Calculated properties

At the r²SCAN+rVV10 level, CuLi₃O₃ (space group P4₂/mnm) shows a bulk modulus B0 of 88 GPa.

At the r²SCAN+U level, honeycomb-ordered Ni₂Na₃SbO₆ shows a bulk modulus B0 of 119 GPa.

At the r²SCAN+rVV10 level, Sc₆Rb₂Te₉ (space group P6₃/mcm) shows a bulk modulus B0 of 34 GPa.

At the r2SCAN level, Ru₇Ti₆Sc (space group R3̄) shows a bulk modulus B0 of 216 GPa.